Simulation summary

formula & system & theory & remark & log10 of the net rate per site in s⁻¹, ignoring competing reactions (150 °C) & log10 of the net rate per site in s⁻¹, ignoring competing reactions (250 °C) & log10 of the net rate per site in s⁻¹, ignoring competing reactions (350 °C) & log10 of the net rate per site in s⁻¹, ignoring competing reactions (450 °C) \\
\hline
a-SiO$_{2}$ (4.1 OH/nm²) bearing O-WF$_{5}$* from O-H* + WF$_{6}$ → O-WF$_{5}$* + HF & reaction WF5* + H2 → WHF4* + HF, 1.45 nm² cell, gas at 10 Pa & transition-state theory on ωB97M-V//r²SCAN+rVV10 & not checked against measurements; one patch of a glass that a learned potential made; the reference surface relaxed to a lower form; the slab has a lower form & -18.5 & -14.5 & -11.8 & -9.9 \\